DFT results

Nb2SrKO6F (Immm), neutral O-site vacancy (VO) (site 2 of 4), 44-site supercell
functional: HSE
remark: doubtful: the moment doesn't fit the electron count, so bands are partly filled on this k-mesh
computed largest spacing between adjacent energy levels near the Fermi level: 2.027 eV
computed energy separation between the highest filled and lowest empty states: 0.000 eV
total spin moment ms of the cell: 1.5 μ_B
highest spin moment of any atom: 0.136 μ_B

In2Pd8La (P-1), (010) surface plane, 18.5 Å slab
functional: r²SCAN+SOC
computed VBM–CBM gap: 0.00 eV

Al2In3N5 (Imm2), neutral Al-site vacancy (VAl), 30-site supercell
functional: r²SCAN
total spin moment ms of the cell: 3 μ_B
highest spin moment of any atom: 0.686 μ_B

tetragonal NbKO3, Eu dopant on a K site (EuK), 1 out of 6
functional: GGA-PBEsol
remark: doubtful
total spin moment ms of the cell: 6.823 μ_B
highest spin moment of any atom: 6.636 μ_B

AuPd5V2 (I4/mmm)
functional: SevenNet-0 (machine-learned potential)
remark: not the ground state
heat of formation: -0.20 eV atom⁻¹

KInSbH (R3m), (11-20) surface, 6.8 Å film
functional: MS-PBEl
remark: doubtful: it includes the strain energy of another functional's geometry
specific surface energy: 0.35 J/m²

RhHgF6 (R-3), Au dopant on a Hg site (AuHg), 1 out of 4
functional: HSE
remark: doubtful: it includes the strain energy of another functional's geometry
substitution energy: 3.01 eV

SnSrRb2Te4 (I-42m), (001) surface plane, 19.9 Å slab
functional: PBEsol+D3(BJ)
CBM depth below vacuum: 4.00 eV